Computed values

PBE+D3(BJ) gives a sheet of InTe (P-6m2) (2 layers) (remark: doubtful) a CBM effective mass of 0.12 m₀.

PW91 predicts that the (001) surface of B1 lead selenide (15.3 Å thin film) has a surface energy per unit area of 0.20 J/m2.

rev-vdW-DF2 gives Ge-site B (B(Ge)) in trigonal As₂Ge₂Te₅ (P3̄m1, trigonal) (1 out of 8) (remark: doubtful: the moment doesn't fit the electron count, so bands are partly filled on this k-mesh) a total magnetization of the cell of 0.563 Bohr magnetons and a maximum spin magnetic moment on a single atom of 0.070 Bohr magnetons.

DFT (PBE) predicts that Te substituting for S (site 2 of 2) in MoSeS (C2/m) (1 in 8) (remark: doubtful: it includes the strain energy of another functional's geometry) has an energy of substitution of 1.04 eV.

DFT (PBEsol) gives cubic Nb₆PbSn (Pm3̄, cubic) a density of 9.967 g cm⁻³, a mean distance to the closest neighbouring atom of 2.676 Å, a unit-cell parameter a of 5.280 Å, an average distance from Sn to its 12 nearest neighbors of 2.939 Å and an average distance from Pb to its 12 nearest neighbors of 2.964 Å.

rev-vdW-DF2 predicts that a sheet of InGaS2 (P-3m1) (3 layers) (remark: doubtful) has an ionisation energy of 6.01 eV.

r2SCAN meta-GGA predicts that monoclinic AlN₂Sc (Cm, monoclinic) has a unit-cell parameter a of 5.853 Å, a lattice constant b of 10.08 Å, a lattice constant c of 4.928 Å, a density of 3.425 g cm⁻³, a mean distance to the closest neighbouring atom of 1.936 Å and a cell angle beta (conventional cell) of 90.04 deg.

DFT (PBE) predicts that the (101) surface of fct iron platinum (8.7 Å thin film) has a net magnetization of 1.68 Bohr magnetons per atom.